First-principles data

- LaYSc2Sb2 (lanthanum yttrium scandium antimonide) (Imma, no. 74): rSCAN (remark: doubtful: it includes the strain energy of another functional's geometry) excess enthalpy over a mechanical mixture of P4/nmm YScSb and P4/nmm LaScSb 17.75 meV/atom